Calculated properties

We ran r2SCAN meta-GGA on a Mg_i center in ferroelectric orthorhombic HfO2 (at the global minimum of its migration energy profile) (remark: not checked against measurements) and found that its relaxation volume in charge state +2 with the Fermi level at the valence band maximum is 15.7 Å³ and its Ω_rel for q = +2 with EF at the conduction-band minimum is 19.3 Å³.
When C on Si's site next to N on Si's site in diamond cubic Si (Fd-3m) (in its lowest form at each charge) is calculated with r2SCAN meta-GGA, the relaxation volume in charge state -1 with the Fermi level at the valence band maximum is -37.7 Å³, the Ω_rel for q = -1 with EF at the conduction-band minimum is -34.9 Å³, the formation energy shift per percent of tensile biaxial (001) strain, q = -1, at EF = EV is 289 meV/%, the lowest slope of formation energy vs. tensile strain among defect orientations, uniaxial stress along [110], charge -1, Fermi level at the valence band maximum is 34 meV/% and the max ∂E_form/∂ε for [110] uniaxial stress, tension positive, maximum taken over orientations, charge state q = -1, εF = VBM is 237 meV/%.
When a Ti_i center in 4H-CSi (most favourable atomic arrangement for each defect charge) is calculated with HSE06 hybrid DFT (remark: not checked against measurements), the relaxation volume in charge state +2 with the Fermi level at the valence band maximum is 12.1 Å³, the Ω_rel for q = +2 with EF at the conduction-band minimum is 12.9 Å³, the formation energy shift per percent of tensile biaxial (001) strain, q = +2, at EF = EV is -435 meV/% and the formation energy change per unit tensile strain under [100] uniaxial stress, q = +2, EF at the valence band maximum is -172 meV/%.